Computed values

formula  symmetry  theory  result
Ca₂Pd₂Hg  Immm  DFT (r2SCAN)  hyperbolic bandwidth 0.00 eV; CIELAB chroma C*ab 10; CIE 1976 lightness (L*) 77; color coordinate a* -1; CIELAB b* 10; minimum plasma energy over polarizations 4.50 eV
Y₃AsS₂  I4/mmm  DFT (r2SCAN)  hyperbolic bandwidth 0.00 eV; CIELAB chroma C*ab 28; CIE 1976 lightness (L*) 50; color coordinate a* 27; CIELAB b* 6; minimum plasma energy over polarizations 4.58 eV
RbCuAu₂  P6/mmm  r2SCAN+rVV10  hyperbolic bandwidth 2.02 eV; CIELAB chroma C*ab 2; CIE 1976 lightness (L*) 75; color coordinate a* 1; CIELAB b* -2; minimum plasma energy over polarizations 2.73 eV
AlB2-type hafnium diboride  P6/mmm  DFT (r2SCAN)  hyperbolic bandwidth 0.00 eV; CIELAB chroma C*ab 2; CIE 1976 lightness (L*) 77; color coordinate a* 1; CIELAB b* 0.00; minimum plasma energy over polarizations 4.67 eV
PdHg₂  P4/mmm  DFT (r2SCAN)  hyperbolic bandwidth 0.00 eV; CIELAB chroma C*ab 7; CIE 1976 lightness (L*) 81; color coordinate a* -1; CIELAB b* 7; minimum plasma energy over polarizations 5.51 eV
Ta₂SiNS₄  P-3m1  r2SCAN+rVV10  hyperbolic bandwidth 0.44 eV; CIELAB chroma C*ab 6; CIE 1976 lightness (L*) 60; color coordinate a* 1; CIELAB b* -6; solar-weighted absorptance of a planar surface 63 %
Cs2PdCl5  P4/mmm  r2SCAN+rVV10  hyperbolic bandwidth 1.82 eV; minimum plasma energy over polarizations 0.14 eV; Q_LSP (−ε′/ε″) at 633 nm 0.00
BaMg₂In₂  I4/mmm  r2SCAN+rVV10  hyperbolic bandwidth 0.00 eV; CIELAB chroma C*ab 11; CIE 1976 lightness (L*) 80; color coordinate a* -1; CIELAB b* 11; minimum plasma energy over polarizations 4.28 eV
Sn₃Sb₂Te₃  P4/mmm  DFT (r2SCAN)  hyperbolic bandwidth 0.00 eV; CIELAB chroma C*ab 1; CIE 1976 lightness (L*) 89; color coordinate a* 0.00; CIELAB b* -1; minimum plasma energy over polarizations 1.76 eV
PtCu₃Al₈  Pm-3m  DFT (r2SCAN)  hyperbolic bandwidth 0.00 eV; CIELAB chroma C*ab 30; CIE 1976 lightness (L*) 70; color coordinate a* 29; CIELAB b* -6; minimum plasma energy over polarizations 7.24 eV
Y₇In₃C₂  Cmmm  DFT (r2SCAN)  hyperbolic bandwidth 0.00 eV; CIELAB chroma C*ab 3; CIE 1976 lightness (L*) 76; color coordinate a* 2; CIELAB b* -2; minimum plasma energy over polarizations 1.50 eV
C15 CaPd₂  -  DFT (r2SCAN)  hyperbolic bandwidth 0.00 eV; CIELAB chroma C*ab 9; CIE 1976 lightness (L*) 80; color coordinate a* 1; CIELAB b* 9; minimum plasma energy over polarizations 3.81 eV